- CrPdAgF6 (P-31c, no. 163): r²SCAN magnetic moment per atom 0.6 Bohr magnetons per atom